Calculated properties

| Compound | Space group | Case | Method | Vacuum work function [eV] | measured |
|---|---|---|---|---|---|
| tetragonal Ni3CdZn2Al12(116) slab | I41/amd | spin polarisation off | r2SCAN | 4.33 | - |
| monoclinic MnFe6Co2(401) slab | C2/m | - | r2SCAN | 4.75 | - |
| orthorhombic Sc3CuAl7Ge(112) slab | Pmmm | - | r2SCAN | 4.25 | - |
| ScAl2C2 | P-3m1 | (0001) surface | r2SCAN+D4 | 3.18 | - |
| orthorhombic TaMo3(114) slab | Immm | - | r2SCAN | 4.20 | - |
| bcc Hg(110) slab | - | - | r2SCAN | 4.30 | Hg (solid, R-3m): work function 4.49 eV |
| Ni3GaB | Pm-3m | (310) surface, no spin | r2SCAN | 4.93 | - |
| tetragonal AuO2(210) slab | P42/mnm | - | r2SCAN | 6.73 | - |